DFT results

DFT (LDA) gives an atomically thin sheet of GeSb2Te4 a calculated band-gap energy of 0.71 eV.